copper cadmium gallium sulfide CuCd2GaS4 [#121], -2.4% biaxial strain parallel to (100) | PET-MAD-S 1.6 (machine-learned potential) (remark: without LO-TO splitting) | highest Γ-point phonon frequency: 335 cm^-1
Ge2Si [I-4m2] | PBE0@PBE | calculated energy band gap: 1.6 eV